Calculated properties

Compound & Symmetry & System & Theory & Result \\
\hline
MoVS2Se2 & P-6m2 & neutral Se-on-S antisite, 24-atom cell & rVV10 & DOS within ~0.4 eV of E_F 0.388 states/eV per atom; spin polarization ratio near the Fermi energy -27.83 %; total magnetic moment per cell 3.22 μ_B; largest on-site spin moment 0.790 μ_B \\
Nb₃Ru₇Ir₂ & #115 & - & r2SCAN+D3(BJ)-ATM & DOS within ~0.4 eV of E_F 0.928 states/eV per atom \\
Ru₂CoNi₂Al₅ & #123 & - & PBEsol & DOS within ~0.4 eV of E_F 0.495 states/eV per atom; spin polarization ratio near the Fermi energy 3.46 %; largest on-site spin moment 0.450 μ_B \\
WC-type niobium mononitride & #187 & platinum at the niobium position (PtNb), site fraction 1/18 & r²SCAN & DOS within ~0.4 eV of E_F 0.129 states/eV per atom \\
AlB2-type scandium diboride & #191 & lutetium at the scandium position (LuSc), site fraction 1/18 & PBEsol & DOS within ~0.4 eV of E_F 0.297 states/eV per atom \\
YFe6Ga6 & Immm & neutral Fe vacancy (site 2 of 2), 26-atom cell & r²SCAN & DOS within ~0.4 eV of E_F 0.563 states/eV per atom; spin polarization ratio near the Fermi energy -18.43 %; total magnetic moment per cell 25.3 μ_B; largest on-site spin moment 2.720 μ_B \\
ordered CaHf₁.₅Zr₀.₅Ir₂ & #21 & - & WC & DOS within ~0.4 eV of E_F 0.623 states/eV per atom \\
Ti₂MoPd & #225 & neutral nitrogen interstitial (Nᵢ), 32 atoms per supercell & HSE06 & DOS within ~0.4 eV of E_F 0.390 states/eV per atom \\